Computed values

We ran HSE (33% exact exchange) defect energies in mass-action equations on GeO₂ doped to 10^16.3 cm⁻³ with gallium, grown at 600 °C in 10^−5 bar of hydrogen with the anion chemical potential a fraction 1 of the way from the anion-poor to the anion-rich limit, and subsequently annealed at 600 °C (remark: hydrogen from H2 or its compound with the anion, whichever gives it the lower chemical potential) and found that its 300 K Fermi level is 0.644 eV.

When a (100)-oriented surface of BaGa₂Te₄ (P4/nbm, tetragonal) is calculated with r²SCAN+rVV10, the surface formation energy is 0.34 J/m2.